At the r2SCAN level, orthorhombic CaCuGa₃ (F222) (remark: doubtful: two programs disagree under PBEsol) shows a lattice constant c of 10.73 Å.

According to HSEsol, cubic PtAg₃ (Pm3̄m) ([111] axis strained uniaxially by +2%) has a computed band gap of 0.0 eV.